Formula; Space group; System; Theory; Local magnetic moment on Mn [Bohr magnetons]
Al; Fm-3m; complex of two manganese atoms replacing two aluminum atoms, AFM pair configuration, d = 4.87 Å vs 4.88 Å on the ideal lattice, 2 host neighbors in common, 108-site cell; r²SCAN; 3.28